Calculations on N on C's site in C (Fd-3m) (charge +1, no free-carrier scattering) with PBEsol (partly with r2SCAN force constants) + T-matrix and Boltzmann transport (remark: the same calculation in r2SCAN missed its lab check on dopants that give free carriers) yield a lattice thermal conductivity κL (300 K, 1e17 defects/cm³) of 2310 W/(m K), a lattice component of the thermal conductivity at 300 K with 1 × 10¹⁸ defects per cm³ of 2310 W/(m K), a lattice thermal conductivity κl (300 K, 1e19 defects/cm³) of 2240 W/(m K), a κL at 300 K with 1 × 10²⁰ defects/cm³ of 1880 W/(m K) and a lattice thermal conductivity κL (300 K, 1e21 defects/cm³) of 1210 W/(m K).
With r2SCAN+rVV10, we obtain for monoclinic (P21/c) HfO2 with Mg on 3.12% of the cation sites and compensating vacancies on 1.56% of the O sites (clamped to the polar phase's (001) plane at 0% biaxial strain, in its own lowest orientation, one quasi-random Hf31MgO63 cell) an average QTAIM atomic charge of Mg of 1.76 e, an average QTAIM atomic charge of Hf of 2.72 e and an average QTAIM atomic charge of O of -1.36 e.
Calculations on ScOs3B4 (scandium osmium boride) (Cmcm, no. 63) (r2SCAN structure, axes a < c < b) with GGA-PBEsol yield a mean Fermi velocity vF of 4.01 ×10⁵ m/s.
Calculations on H2S/Si(100)-(2×1)-H (one H bonded to each dimer atom) (coverage 0.85 per nm², intact) with ωB97M-V//r2SCAN+rVV10 (remark: not checked against measurements) yield an adsorption energy (negative if bound) of -0.25 eV.
Calculations on Hf(NMe2)4 adsorbed on GaN(0001), with NH2 on three in four of the top Ga atoms and NH3 on the rest (coverage 0.95 per nm², intact) with r2SCAN+rVV10 (remark: not checked against measurements; the slab has an unscreened polarization field) yield an adsorption energy (negative if bound) of -0.75 eV.
Calculations on In_3 supported on single-layer h-BN (lowest form found, unreacted with the surface) with GGA-PBEsol (remark: the same calculation in r2SCAN+rVV10 missed its lab check) yield an average adatom–adatom binding energy per atom of the cluster, isolated-adatom reference (positive = attractive) of 0.95 eV, a binding energy of one atom to the rest of the adsorbed cluster, relative to an isolated adatom (positive if bound) of 1.47 eV and an average binding energy per atom of the supported cluster, free-atom reference (positive = bound) of 1.17 eV.
With r2SCAN+rVV10, we obtain for the reaction O-H* + ZrCl4 → O-ZrCl3* + HCl (first ligand exchange) on hydroxylated alpha-Al2O3 (0001) surface with 15.3 bridging OH groups per square nanometre (1.37 nm² cell) a TS distance between the H and Cl atoms that become bonded of 1.39 angstrom, a TS distance between the Zr and O atoms that become bonded of 2.28 angstrom, a R(O-H) in the transition-state geometry, bond broken of 1.54 angstrom, a R(Zr-Cl) in the transition-state geometry, bond broken of 2.94 angstrom and a lower bound on ν_imag at the transition state of 215 cm^-1.
Calculations on HCN(ads) → CH(ads) + N(ads) on Ru(0001) at a N precoverage of 5.9 nm⁻² (1.02 nm² cell) with r2SCAN+rVV10//rev-vdW-DF2 (remark: the same calculation in rev-vdW-DF2 missed its lab check on clean surfaces' barriers; the barrier may be too high, as the path starts above the reactants' lowest state; any barrier to entering the layer is left out) yield a transition-state energy relative to the gas-phase reactant of -0.11 eV.
Calculations on the ligand-exchange pathway from AlF3 + Zn(C2H5)2 to Al(C2H5)F2 + Zn(C2H5)F in the gas phase with transition-state theory with Eckart tunneling on PBE0-D3(BJ)//ωB97X-D3(BJ) (remark: not checked against measurements; in ωB97M-V at 300 °C it's limited by the products' separation, so only an upper bound; part of the path wasn't followed, so the barrier may be higher; overstated, as the saddle lies below the reactants; the pair may be trapped as a complex) yield a log10 k at 100 °C (high-pressure limit, k in cm³ molecule⁻¹ s⁻¹) of -15.3, a log10 k at 200 °C (high-pressure limit, k in cm³ molecule⁻¹ s⁻¹) of -13.9, a log10 k at 300 °C (high-pressure limit, k in cm³ molecule⁻¹ s⁻¹) of -13.0 and a log10 k at 400 °C (high-pressure limit, k in cm³ molecule⁻¹ s⁻¹) of -12.3.
With detailed balance with unit sticking on optB88-vdW//rev-vdW-DF2, we obtain for SiH2Br2(ads) on Mo3Si(110) with Si termination (remark: the same calculation in rev-vdW-DF2 missed its lab check on binding energies; some starts fell apart, so it may be short-lived) a log10 of the rate constant for desorption in s⁻¹ at 200 °C of 0.9, a log10 of the rate constant for desorption in s⁻¹ at 300 °C of 3.7 and a log10 of the rate constant for desorption in s⁻¹ at 400 °C of 5.7.
Calculations on the electron-induced heterolytic cleavage RuO2H2 → Ru(O)H2⁺ + O⁻ with isomerization of the cation in the gas phase with PBE0-D3(BJ)//ωB97X-D3(BJ) (remark: not checked against measurements) yield a thermochemical threshold at 0 K of 11.70 eV.
With rev-vdW-DF2, we obtain for CHOH adsorbed on Al-terminated θ-CuAl2(001) a shortest adsorbate-to-substrate C–Al bond distance of 2.02 angstrom, a shortest adsorbate-to-substrate O–Al bond distance of 1.97 angstrom, an adsorbate C–H bond length of 1.10 angstrom, an adsorbate C–O bond length of 1.53 angstrom and an adsorbate O–H bond length of 0.98 angstrom.